{"formula": "tetragonal platinum(II) sulfide", "case": "(001) biaxial strain, ε = -0.75%", "xc": "GFN1-xTB (tight binding)", "remark": "doubtful: it relaxed to a cell whose proportions differ from the given one's by over 8%; without LO-TO splitting", "top zone-centre optical mode [cm⁻¹]": 369}
{"formula": "AuAlS2", "sg": "R3m, no. 160", "xc": "PET-MAD-S 1.6 (machine-learned potential)", "remark": "without LO-TO splitting", "top zone-centre optical mode [cm⁻¹]": 477}
{"formula": "Cs2AgSiBr5Cl", "sg": "I4mm, no. 107", "xc": "PET-OMAD-S (machine-learned potential)", "remark": "without LO-TO splitting", "top zone-centre optical mode [cm⁻¹]": 248}
{"formula": "Pt2Pb3Se3Te2", "sg": "R-3m, no. 166", "xc": "PET-OMat-S (machine-learned potential)", "remark": "without LO-TO splitting", "top zone-centre optical mode [cm⁻¹]": 161}
{"formula": "InSnSb", "sg": "R3m", "xc": "PET-OMAD-S (machine-learned potential)", "remark": "without LO-TO splitting", "top zone-centre optical mode [cm⁻¹]": 128}
{"formula": "Ca2YSe3", "sg": "P-3m1", "xc": "MACE-MPA-0 (machine-learned potential)", "remark": "without LO-TO splitting", "top zone-centre optical mode [cm⁻¹]": 205}
{"formula": "Mg6PbO8", "sg": "Fm-3m, no. 225", "xc": "vdW-DF-cx", "remark": "without LO-TO splitting", "top zone-centre optical mode [cm⁻¹]": 565}
{"formula": "In3Ga3Sb2As4", "sg": "P3m1, no. 156", "xc": "DFT-PBEsol", "remark": "without LO-TO splitting", "top zone-centre optical mode [cm⁻¹]": 249}
{"formula": "Pd2PtAuZn", "sg": "Cmcm, no. 63", "xc": "PET-OMat-S (machine-learned potential)", "remark": "without LO-TO splitting", "top zone-centre optical mode [cm⁻¹]": 212}
{"formula": "Eu2H3F", "sg": "P-3m1", "xc": "DFT-HSE06", "remark": "without LO-TO splitting", "top zone-centre optical mode [cm⁻¹]": 1144}
{"formula": "ScZn3AlO6", "sg": "R3m, no. 160", "xc": "SevenNet-0 (machine-learned potential)", "remark": "without LO-TO splitting", "top zone-centre optical mode [cm⁻¹]": 656}
{"formula": "BaCo3Cu2", "sg": "P6/mmm, no. 191", "xc": "MACE-MPA-0 (machine-learned potential)", "remark": "without LO-TO splitting", "top zone-centre optical mode [cm⁻¹]": 220}
{"formula": "Sc5Bi4S", "sg": "I4/mmm", "xc": "PET-OMat-S (machine-learned potential)", "remark": "without LO-TO splitting", "top zone-centre optical mode [cm⁻¹]": 324}
{"formula": "C20H14N2S6", "sg": "P2_1/c, no. 14", "case": "pressure: 4.5 GPa", "xc": "rVV10", "remark": "without LO-TO splitting", "top zone-centre optical mode [cm⁻¹]": 3141}
{"formula": "TaPtCu2", "sg": "Pmmn", "xc": "SevenNet-l3i5 (machine-learned potential)", "remark": "without LO-TO splitting", "top zone-centre optical mode [cm⁻¹]": 202}
{"formula": "CuCNO", "sg": "P6_3mc, no. 186", "xc": "SevenNet-0 (machine-learned potential)", "remark": "without LO-TO splitting", "top zone-centre optical mode [cm⁻¹]": 2322}
{"formula": "Ge7C", "sg": "P-43m, no. 215", "xc": "MACE-MPA-0 (machine-learned potential)", "remark": "without LO-TO splitting", "top zone-centre optical mode [cm⁻¹]": 410}
{"formula": "Mn3Fe3Ga2", "sg": "Pmmm", "xc": "MACE-MPA-0 (machine-learned potential)", "remark": "without LO-TO splitting", "top zone-centre optical mode [cm⁻¹]": 234}
{"formula": "CoPt2Pd2", "sg": "I4/mmm, no. 139", "xc": "SevenNet-l3i5 (machine-learned potential)", "remark": "without LO-TO splitting", "top zone-centre optical mode [cm⁻¹]": 245}
{"formula": "CH4N2O", "sg": "P21212", "case": "at 1 GPa", "xc": "HSE06+D3(BJ)", "remark": "without LO-TO splitting", "top zone-centre optical mode [cm⁻¹]": 3651}
{"formula": "ZrTiMo2Si2", "sg": "Pmn2_1, no. 31", "xc": "PET-MAD-S 1.6 (machine-learned potential)", "remark": "without LO-TO splitting", "top zone-centre optical mode [cm⁻¹]": 412}
{"formula": "Nb5P", "sg": "Cmmm, no. 65", "xc": "PET-OMat-S (machine-learned potential)", "remark": "without LO-TO splitting", "top zone-centre optical mode [cm⁻¹]": 267}
{"formula": "germanium carbide (GeC)", "sg": "P6_3/mmc, no. 194", "case": "uniaxial [0001] strain of -2.4%", "xc": "DFT (LDA)", "remark": "without LO-TO splitting", "top zone-centre optical mode [cm⁻¹]": 893}
{"formula": "PbSiO4", "sg": "F-43m, no. 216", "xc": "DFT-PBEsol", "remark": "without LO-TO splitting", "top zone-centre optical mode [cm⁻¹]": 1026}